First-principles data

- Ni5SnSb (P4/mmm): SevenNet-0 (machine-learned potential) (remark: without LO-TO splitting) top zone-centre optical mode 232 1/cm